TaRhPtZn [I-4m2]; r2SCAN (remark: without LO-TO splitting); highest optical phonon frequency at Γ: 202 1/cm
W2TiCr3 [Amm2]; r2SCAN (remark: without LO-TO splitting); highest optical phonon frequency at Γ: 340 1/cm
Ta2NbAsN2 [Amm2]; HSE06 (remark: without LO-TO splitting); highest optical phonon frequency at Γ: 524 1/cm
YSc2S3 [P-3m1]; PBEsol (remark: without LO-TO splitting); highest optical phonon frequency at Γ: 320 1/cm
InGa3NAs3 [Amm2]; r2SCAN (remark: without LO-TO splitting); highest optical phonon frequency at Γ: 452 1/cm
ScNbSe4 [P2/c]; PBEsol (remark: without LO-TO splitting); highest optical phonon frequency at Γ: 277 1/cm
YNbN2 [P6_3/mmc]; HSE06 (remark: without LO-TO splitting); highest optical phonon frequency at Γ: 695 1/cm
Sr3CuAg2As3 [R32], -3% biaxial strain parallel to (10-10); r2SCAN (remark: without LO-TO splitting); highest optical phonon frequency at Γ: 233 1/cm